Computed values

SrGaAlS4 [P4/nbm]; r2SCAN meta-GGA; hole mass (harmonic mean over directions): 0.905 m_e
LiAuHg4In2S8 [Pm]; r2SCAN meta-GGA; hole mass (harmonic mean over directions): 2.344 m_e
Sr4CaTe5 [I4/mmm]; DFT (PBEsol); hole mass (harmonic mean over directions): 0.325 m_e; shear modulus (Hill average): 22.35 GPa; Young's modulus (Hill average): 55.69 GPa; elastic constant C11: 64.54 GPa; elastic constant C12: 33.80 GPa
TiCl2 [R3m], sheet, 4 layers; rVV10; hole mass (harmonic mean over directions): 0.665 m_e